[PET-OMat-S (machine-learned potential)] monoclinic Ge1 N4 Sn2 (P21/m), +3% strain applied along the [001] axis: cell volume per atom = 15.8 A^3/atom
[PBE+D3(BJ)] hexagonal Mo3 S8 W1 (P-6m2), biaxial ε∥ = +2%, (0001) plane: cell volume per atom = 17.9 A^3/atom
[PET-OMat-S (machine-learned potential)] tetragonal Hf1 O4 Zr1 (P-4m2), +3.6% strain applied along the [110] axis: cell volume per atom = 11.7 A^3/atom
[PET-OMAD-S (machine-learned potential)] trigonal Ga3 P1 Sb2 (P3m1), +2% strain applied along the [11-20] axis: cell volume per atom = 25.8 A^3/atom